Simulation summary

With transition-state theory on rev-vdW-DF2//r²SCAN+rVV10, we obtain for the reaction O-H* + MoF6 → O-MoF5* + HF at a full inhibitor layer of ethanol (bound by EtOH + OH* → C2H5O* + H2O; 5.4 per nm²), less one molecule per cell, on amorphous Al2O3 with 7.2 OH per nm² (1.11 nm² cell, gas at 10 Pa) (remark: not checked against measurements; one patch of a glass that a learned potential made; the slab has a lower form; with estimated vibrations) a log k (base 10, k in s⁻¹) for the surface reaction from the adsorbed state at 400 °C of 3.0.

With r²SCAN+rVV10, we obtain for one Ir atom on free-standing monolayer h-BN with a 21.8° tilt boundary of pentagons and heptagons, with N-N bonds (where it lands from above, in a periodic sheet of 96 atoms) (remark: the cell has a second, opposite boundary) an E_HOMO vs. vacuum level on the side with the atom of -4.97 eV and a lowest unoccupied eigenvalue aligned to the electrostatic vacuum potential on the atom's side of -3.58 eV.

With one-shot HSE06 on r²SCAN+rVV10 orbitals and geometries, we obtain for an unsupported 6-cation-layer HfO2 (100) slab cleaved from the monoclinic P21/c phase (with 1 HCl taken up on each face per 27 Å² cell) (remark: not checked against measurements; sensitive to the arrangement of H; the k-mesh can miss a band edge) a mean IE of the two faces of 9.04 eV, a mean of the top- and bottom-surface EAs of 3.60 eV and a calculated bandgap (counting any surface states) of 5.44 eV.

Calculations on the aqueous conversion of [Co(H2P2O7)(H2O)4] (octahedral, quartet, ligand bound by 2 phosphoryl O, protonated at phosphoryl O ×2) to [Co(H2P2O7)(H2O)5] (octahedral, quartet, ligand bound by 1 phosphoryl O, protonated at phosphoryl O ×2) (balanced by liquid water; ligand, in any protonation state: pyrophosphate) with ωB97M-V/SMD//B3LYP-D4 with no outer waters (remark: not checked against measurements) yield a ΔG⦵ at 25 °C of 11.0 kJ/mol.

With LAK on r²SCAN geometries, we obtain for an In atom (bonded to 5 O; 3.91 Å from the defect) at an O vacancy (charge +2; the missing O was bonded to 3 In; nearest metals In at 2.4 Å, In at 2.6 Å, In at 2.8 Å, In at 3.8 Å and In at 3.9 Å) in amorphous In2O3 (remark: such values missed their lab check, which had only other elements; a learned potential made the glass) a ¹¹⁵In quadrupolar coupling constant C_Q of 237 MHz.

Calculations on Sc3MgRu2 (space group P4/mmm) with PBEsol (remark: not checked against measurements) yield a resistivity–mean free path product for transport along a, constant-λ approximation of 12.7 ×10⁻¹⁶ Ω m², a (ρ₀λ)_c, constant mean free path of 10.7 ×10⁻¹⁶ Ω m² and a (ρ₀λ)_avg, average over transport directions, constant mean free path of 12.0 ×10⁻¹⁶ Ω m².

With ωB97M-V//r²SCAN+rVV10 with a CCSD(T) cluster correction, we obtain for the reaction N-BCl2* + NH3 + NH3 → N-BCl(NH2)* + NH3·HCl (co-reactant's ligand exchange; following N-H* + BCl3 → N-BCl2* + HCl; the grafted B is bonded to one NH of the surface) on β-Si3N4(0001) substrate with reactive-site densities of 6.0 NH2/nm² and 6.0 NH/nm² (1.50 nm² cell) (remark: r2SCAN+rVV10 missed its lab check on barriers) a ΔE‡ (from the adsorbed state) of 0.63 eV, a ΔETS with reactants at infinite separation as reference of -0.68 eV and an activation energy of the reverse reaction starting from the adsorbed products of 0.63 eV.

Calculations on the gas-phase fragmentation [HC3N]⁺ → [NCC]⁺ + CH (parent molecule: cyanoacetylene) with ωB97M-V//ωB97X-D3(BJ) (remark: not checked against measurements) yield a reaction energy for dissociation at 0 K of 8.65 eV.

With ωB97M-V/C-PCM//B3LYP-D4, we obtain for cleavage of the Si–C bond in Si(OSiH3)(OH)2-CH3, a molecular model of low-k organosilicate glass, by the F⁻ ion in water (3 further explicit waters, etchant at 1 mol/L, associative path) (remark: this method missed its lab check) a Δ‡G at 25 °C (greatest increase from the reactants or any preceding local minimum) of 158.4 kJ/mol and a decadic logarithm of the Eyring–Polanyi rate per bond in s⁻¹ at 25 °C with etchant at 1 mol dm⁻³ of -15.0.

Calculations on the reaction O-Zr(NEtMe)3* + NH3 → O-Zr(NH2)(NEtMe)2* + HNEtMe (co-reactant's ligand exchange; following O-H* + Zr(NEtMe)4 → O-Zr(NEtMe)3* + HNEtMe; the grafted Zr is bonded to one O and one OH of the surface) on low-cristobalite SiO2(101) with 4.9 single silanol groups per square nanometre (1.63 nm² cell) with transition-state theory on HSE06-D3(BJ)//r²SCAN+rVV10 (remark: r2SCAN+rVV10 missed its lab check on barriers; a lower path may exist; the products lie above the transition state) yield a base-10 logarithm of the per-site rate (s⁻¹, per free site) of barrier crossing from the gas at 1 Torr and 100 °C of 4.2, a base-10 logarithm of the per-site rate (s⁻¹, per free site) of barrier crossing from the gas at 1 Torr and 200 °C of 3.7, a base-10 logarithm of the per-site rate (s⁻¹, per free site) of barrier crossing from the gas at 1 Torr and 300 °C of 3.3, a base-10 logarithm of the per-site rate (s⁻¹, per free site) of barrier crossing from the gas at 1 Torr and 400 °C of 3.1, a log10 k (s⁻¹) for barrier crossing from the adsorbed state, 100 °C of 5.0 and a log10 k (s⁻¹) for barrier crossing from the adsorbed state, 200 °C of 6.5.

Calculations on a neutral Ne atom interacting with a neutral Ag atom in vacuum (lowest electronic state found) with scalar-relativistic r²SCAN yield an energy separation of the two lowest-lying electronic configurations found at an internuclear distance of 0.5 Å of 0.36 eV, an energy separation of the two lowest-lying electronic configurations found at an internuclear distance of 0.7 Å of 0.77 eV, an energy separation of the two lowest-lying electronic configurations found at an internuclear distance of 0.8 Å of 0.54 eV, an energy separation of the two lowest-lying electronic configurations found at an internuclear distance of 0.9 Å of 0.50 eV, an energy separation of the two lowest-lying electronic configurations found at an internuclear distance of 1 Å of 0.40 eV and an energy separation of the two lowest-lying electronic configurations found at an internuclear distance of 1.1 Å of 0.54 eV.

With r2SCAN, we obtain for a Ga atom (with a share of the trapped electrons; neighbours O at 1.94, 1.96, 1.96 and 1.98 Å; nearest metal Ga at 2.58 Å; 1.76 Å from the defect) at an O vacancy (charge 0; the missing O was bonded to 2 Ga and 1 Zn; nearest metals Ga at 1.6 Å, Ga at 1.8 Å, Zn at 2.5 Å, Ga at 3.0 Å and Ga at 3.3 Å) in amorphous GaZnO_x (Ga/Zn = 5/1) (remark: not checked against measurements; a learned potential made the glass; with the core hole its sign may differ) an initial-state ΔBE(Ga 1s) vs. the Ga mean in the defect-free film of 0.16 eV and an initial-state Ga 1s core-level shift (CLS) from the same atom's binding energy in the pristine structure of 0.15 eV.

With RPBE on r²SCAN geometries, we obtain for an extra Si atom in amorphous Ta2N (relaxed from the largest voids, mean over sites) (remark: not checked against measurements; a learned potential made the glass; the glass settled further at some sites) an E_sol (ref. bulk Si) of -0.36 eV.

With ωB97X-D3(BJ), we obtain for gaseous VCl3(NMe2) (name: trichloro(dimethylamido)vanadium) a min. V-Cl distance (centre to ligand) of 2.155 Å, a longest V–Cl distance from the central atom to a ligand of 2.166 Å, a V–N distance of 1.771 Å, a Cl-V-Cl bond angle (min.) of 110 degrees, a widest angle at vanadium between two V–Cl bonds of 115 degrees and a smallest Cl–V–N valence angle of 105 degrees.

With ωB97M-V//ωB97X-D3(BJ), we obtain for e + TaF3Cl → Cl + TaF3+ + 2e (dissociative ionization, gas phase) (remark: not checked against measurements) a thermodynamic energy threshold E_thr at 0 K of 12.36 eV.

With CCSD(T)//ωB97X-D3(BJ), we obtain for the polar dissociation of an isolated CrO2Cl2 molecule to CrO2Cl⁺ and Cl⁻ by electron impact (remark: not checked against measurements; some of this molecule's thresholds have a large triples correction) a thermodynamic energy threshold E_thr at 0 K of 10.00 eV.

Calculations on the band of the Si-Si stretch of SiH3 bonded to Si (mixed with the motion of the slab's own bonds; one mode per cell) at the reacting site before the step SiH3* → SiH* + H2(g) (at two bonded surface atoms (Si-SiH3 and Si-H)) on otherwise hydrogen-covered silicon (110) face (1.3 nm² cell) with rev-vdW-DF2 yield an average length of the bonds undergoing the stretching vibration of 2.369 Å.

With harmonic transition-state theory on optB88-vdW//rev-vdW-DF2, we obtain for the dissociation of adsorbed MoO(OH)Br2 into adsorbed MoO2Br2 and H on Mo(321) (remark: the same calculation in rev-vdW-DF2 missed its lab check on barriers) a log10 kf(200 °C) in s⁻¹ of 7.8, a log10 kf(300 °C) in s⁻¹ of 8.7, a log10 kf(400 °C) in s⁻¹ of 9.3 and a log10 of the reverse reaction rate per site in s⁻¹ at unit coverages and 300 °C of -1.0.

With r2SCAN, we obtain for a gallium-site vacancy in GaN (charge -3) a N Bader charge averaged over 3 atoms located 2.1 Å from the center of the defect of -1.58 e, a q_Bader(N) for one atom 2.2 Å from the defect center of -1.59 e and a Ga Bader charge averaged over 12 atoms located 3.1 Å from the center of the defect of 1.61 e.

With ωB97M-V/SMD//B3LYP-D4 with 12 explicit outer waters, we obtain for [Ge(C2H3O2)(OH)3(H2O)] in water (trigonal bipyramidal, singlet, ligand bound by 1 carboxyl O; ligand, in any protonation state: acetate) a summed IAO partial charge of the outer waters of 0.08 e.

Calculations on SiI2N(CH3)2* → SiIN(CH3)2* + I* on Si-terminated TiSi(210) (b < c < a) with optB88-vdW//rev-vdW-DF2 (remark: not checked against measurements) yield a ΔE_rxn (species adsorbed separately) of -0.24 eV.

With RPBE, we obtain for a single silicon atom adsorbed on the Si-terminated (111) facet of TiSi2 in the C54 structure (ideal cut, with a the shortest axis and c the longest) (remark: the same calculation in r2SCAN missed its lab check on pure metals' adatoms; another, rearranged cut of this plane is lower; the path runs obliquely to this direction) a diffusion barrier Em along [-110] of 0.63 eV, an E_f + Em, diffusion ∥ [-110], stoichiometric, 300 °C of 0.88 eV, a transition-state energy above the lowest-lying metastable state on the migration path along [-110] of 0.43 eV, a diffusion barrier Em perpendicular to [-110] of 0.63 eV, a total activation energy of diffusion (E_form + E_mig), direction perpendicular to [-110], stoichiometric crystal at 300 °C of 0.88 eV and a hopping barrier across [-110] measured from the deepest metastable state on the hop path of 0.43 eV.

With ωB97X-D3(BJ), we obtain for gaseous Zn(GeH3)Cl⁻ (doublet, anion of: chloro(germyl)zinc) a zero-point energy of 0.617 eV, a lowest harmonic vibrational wavenumber of 33 cm-1 and a highest normal-mode frequency (harmonic) of 2020 cm-1.

With B2GP-PLYP-D3(BJ)//ωB97X-D3(BJ), we obtain for the gas-phase reaction e + CFCl3 → CCl3 + F⁺ + 2e (remark: this method's mean absolute error is over its lab check's limit) a thermodynamic energy threshold E_thr at 0 K of 21.75 eV.